Calculations on gaseous Co(CF3)(CO)3⁻ (doublet, anion of: tricarbonyl(trifluoromethyl)cobalt) with ωB97X-D3(BJ) yield a Hirshfeld atomic charge of Co of -0.10 e, a Hirshfeld charge of the trifluoromethyl group of -0.47 e, a least positive Hirshfeld partial charge among the CO ligands of -0.15 e, a most positive Hirshfeld fragment charge of any coordinated CO of -0.13 e, an integrated spin density on the Co atom (Hirshfeld partitioning) of 0.88 and a Hirshfeld α − β electron population of the CF₃ ligand of 0.04.